Computed values

When the band of the bend of OH bonded to Si (mixed with the Si-O stretch of OH bonded to Si; motion of the slab's own bonds; the lower in wavenumber of 2 such; one mode per cell) at the reacting site before the step O-H* + Si2Cl6 → O-Si(SiCl3)Cl2* + HCl (SiCl3 = trichlorosilyl) on amorphous SiO2 slab bearing 4.1 OH per square nanometer of surface (1.5 nm² supercell) is calculated with r2SCAN+rVV10 (remark: one small patch, and a learned potential made the glass; less sure, as it couples to atoms that were held), the portion of the band attributable to the stated motion is 62 %.

We ran r2SCAN+rVV10 on the band of the antisymmetric deformation of CH3 bonded to N (mixed with the umbrella of CH3 bonded to N; the lower in wavenumber of 2 such; 3 modes per cell) at the reacting site after the step Si-H* + Hf(NEtMe)4 → Si-Hf(NEtMe)3* + HNEtMe on H–Si(111) (one Si–H bond per surface Si) (1.2 nm² supercell) (remark: the product may have lower forms) and found that its portion of the band attributable to the stated motion is 67 %.

We ran r2SCAN+rVV10 on the band of the bend of OH bonded to Si (mixed with the bend of NH bonded to two Si; motion of the slab's own bonds; 9 modes per cell) on β-Si3N4(0001) with 6.0 OH and 6.0 NH per nm² (1.5 nm² cell) and found that its portion of the band attributable to the stated motion is 66 %.

When the band of the bend of H bonded to Ge and Si (the lower in wavenumber of 2 such; one mode per cell) at the reacting site after the step SiH3* → SiH* + H2(g) (at two bonded surface atoms (Ge-SiH3 and Ge-H)) on otherwise H-covered Ge(110) (1.4 nm² cell) is calculated with r2SCAN+rVV10 (remark: the product may have lower forms), the portion of the band attributable to the stated motion is 76 %.